Simulation summary

According to r²SCAN, Ca7Ta12SiO38 [R3] has a formation energy of -3.09 eV per atom. According to r2SCAN+rVV10, YBiTe3 [R3m] has a formation energy of -0.95 eV per atom. At the r²SCAN level, Mg5Au3 [I4/mcm] shows a formation energy of -0.54 eV per atom. At the r2SCAN+rVV10 level, Sb3AsTe3 [R3m] shows a formation energy of -0.07 eV per atom. According to r2SCAN+rVV10, TaRhSi [Pnma] has a formation energy of -0.90 eV per atom. At the r2SCAN+U level, Gd2FeSbO7 [Imma] shows a formation energy of -2.75 eV per atom. According to r²SCAN, ZrTi2N4 [Fd-3m] has a formation energy of -1.62 eV per atom. At the r²SCAN level, KGe3As3 [Pbam] shows a formation energy of -0.27 eV per atom.